DFT (PBEsol) gives cubic F<sub>2</sub>Hg a theoretical minimum direct energy gap of 0.680 eV.